Simulation summary

According to mTASK, ScInS3 (P2/m, No. 10) has a computed bandgap of 1.91 eV.